First-principles data

SrZn$_{2}$P$_{2}$ (space group P$\bar{3}$m1) by rev-vdW-DF2 -> cell volume per atom 21 Å³/atom
Hf3TiCN3 (space group I4mm) by DFT-PBEsol -> calculated E$_{g}$ 0.0 eV
Ta$_{3}$Nb$_{5}$AlGaGe$_{2}$ (space group P1) by PET-MAD-S 1.6 (machine-learned potential) -> Hill shear modulus 99.26 GPa, modulus of elasticity (Hill average) 249.0 GPa, highest Γ-point phonon frequency of the simulation cell 408.5 cm^-1, energy relative to the composition-weighted average of Ta$_{8}$AlGaGe$_{2}$ and Nb$_{8}$AlGaGe$_{2}$ in their P422 forms 0.303 meV atom⁻¹, Poisson's ratio (Voigt–Reuss–Hill average) 0.254, speed of sound (longitudinal, polycrystalline) 5.433 km/s
Zn$_{8}$SeTe$_{7}$ (space group P3m1) by DFT-PBEsol -> ΔH$_{f}$ -0.4 eV atom⁻¹
BaMg$_{6}$Al$_{2}$ (space group P4/mmm) by DFT-HSE06 -> ΔH$_{f}$ -0.1 eV atom⁻¹
TaRu4Al3 (space group Pmmm) by DFT-PBEsol -> bulk resistivity at room temperature 13 μΩ-cm
RbInO$_{2}$ (space group R3m) by r²SCAN0 -> calculated E$_{g}$ 4.8 eV
Ga$_{4}$BP$_{4}$Sb (space group R3m), at a pressure of 12 GPa by HSE12s -> density of states within about 0.2 eV of the Fermi energy 0.090 states/eV per atom
ZrMo3Ge2 (space group I4mm) by DFT-PBEsol -> cell volume per atom 17 Å³/atom
ZnHfO$_{3}$ (space group Amm2) by MACE-MPA-0 (machine-learned potential) (remark: without LO-TO splitting) -> maximum zone-center phonon frequency (no LO-TO splitting) 731 cm^-1
RbMgSbCl$_{6}$ (space group P312) by DD-r²SCANH -> calculated E$_{g}$ 5.8 eV
B2 strontium oxide by DFT-HSE06 -> calculated direct band gap 4.302 eV; vs experimental value: SrO (NaCl structure, Fm-3m): smallest direct gap 5.79 eV (2 K, at X)
Mg2CdHgSe4 (space group I-4) by DFT-r2SCAN -> calculated E$_{g}$ 1.6 eV
Ga$_{4}$Al$_{2}$NSb$_{5}$ (space group P3m1) by DFT-HSE06 -> calculated E$_{g}$ 0.0 eV
La2InGe (space group Amm2) by r²SCAN+SOC -> density of states within about 0.2 eV of the Fermi energy 0.939 states/eV per atom, Fermi-surface average of v$_{F}$ 2.374 10⁵ m/s
Sn3Si11 (space group I-4m2) by PET-OMat-S (machine-learned potential) -> K$_{0}$ 72 GPa